Simulation summary

Calculations on La3InS6 in R3 with PBEsol yield a static ε_r of 18.9.
Calculations on Be2 Mg1 S5 Zn2 in R3m, #160 with PBEsol yield a static ε_r of 8.2.
With r2SCAN+D3(BJ), we obtain for La1 Lu1 O6 Sc2 in P3m1, #156 a static ε_r of 23.3.
With PBEsol, we obtain for Ge1 O8 Si2 Sn1 in Cmmm, #65 a static ε_r of 13.4.
With PBEsol, we obtain for LiIrS2 in P3m1 (remark: doubtful) a static ε_r of 13.2.
Calculations on Ba1 F4 Ge1 in Amm2, #38 with SG4 yield a static ε_r of 10.7.
With PBEsol, we obtain for Ba2 Ge1 Se4 in Ama2, #40 (-2.4% biaxial strain in the (001) plane) a static ε_r of 11.9.
Calculations on Rb2 S2 Te1 in Cmc21, #36 with r2SCAN yield a static ε_r of 8.4.
With LDA+U, we obtain for SrV2PdS8 in P-3 (remark: doubtful) a static ε_r of 28.2.
Calculations on beta-tellurium trioxide (+3% uniaxial strain along [0001], other dimensions held) with PBEsol (remark: doubtful) yield a static ε_r of 15.6.
With r2SCAN+D3(BJ), we obtain for Fr2TiCl6 in Fm-3m a static ε_r of 5.7.
With PBEsol, we obtain for Ag1 In1 S5 Zn3 in P1, #1 (remark: doubtful) a static ε_r of 9.6.